First-principles data

crystal, case, functional, remark, stable charge state q at E_F = E_V (4H-SiC) [e], stable charge q for a Fermi energy at the 4H-SiC conduction-band edge [e]
near-interface oxygen interstitial in SiO2/4H-SiC(11-20), "located 3.5 Å inside the amorphous SiO2 layer from interface 1, coordinated by 1 O + 1 Si at charge +1 and by 2 Si at charge -2", r2SCAN, one site in one model; shallow levels aren't counted; its depth differs with its charge, 0.00, -2
Si vacancy near the interface of an Al2O3 layer on 4H-SiC(0001), "interface 1: Al2O3 on the (0001) Si-polar face of 4H-SiC, site 5.9 Å into the 4H-SiC, 4 C neighbours", HSE06, one site in one model; shallow levels aren't counted; the defect moves or rebonds away from this site, 2, -3